DFT results

| compound | symmetry | functional | result |
|---|---|---|---|
| ScMgGa4 | Immm | r2SCAN | imaginary part of the dielectric constant due to interband transitions at 3 eV 23; imaginary part of the dielectric constant due to interband transitions at 5 eV 7.4 |
| C13H16N6O | P-1 | r2SCAN+rVV10 | m*_DOS (electrons) 6.5 m₀; NC (300 K) 4.2e+20 cm^-3; energy separation between the two lowest conduction bands 0.00 eV; valence-band hole effective mass 3.9 m₀; density-of-states mass md* for holes 3.8 m₀; effective valence band density of states (300 K) 1.9e+20 cm^-3 |
| PtAg2TlBr8 | P-1 | r2SCAN+rVV10 | occupied Pt 5d band center relative to the Fermi level -4.26 eV; n(Br 4p) per atom summed over filled states 5.3; occupied Br 4p band center relative to the Fermi level -2.77 eV |
| Nb7LiO12 | P21/c | r2SCAN | magnetic moment per atom 0.00 μB/atom |
| PtNaRbH6 | P312 | r2SCAN+SOC | magnitude of the valence-band spin splitting 140 meV; spin-splitting parameter α of the valence band 0.47 eV Å; spin-orbit-induced spin splitting in the conduction band 0.00 meV; conduction-band spin-splitting constant α 0.06 eV Å |
| Mo2SiP | Imm2 | r2SCAN | density of states at the Fermi level 0.51 per eV per atom |
| Fe6OF11 | Cm | r2SCAN+U | E_hull 24 meV/atom; ρ 4.30 g/cm³ |
| AuPt3La2As4 | P-4m2 | r2SCAN | formation enthalpy -0.95 eV per atom |